Calculated properties

We ran r²SCAN on an O atom (bonded to 3 In; 3.09 Å from the defect) at interstitial H (charge +1; as a hydroxyl; nearest metals Ga at 2.5 Å, Zn at 2.6 Å, Zn at 2.7 Å, In at 2.7 Å and Zn at 3.1 Å) in amorphous form of InGaZnO$_{4}$ (remark: not checked against measurements; a learned potential made the glass; without the cell's charged background, about 0.2 eV higher per unit of positive charge; with the core hole its sign may differ) and found that its initial-state O 1s binding-energy shift (relative to its element's mean in the defect-free film) is -0.28 eV and its initial-state O 1s binding-energy shift (relative to the same atom without the defect) is 0.00 eV.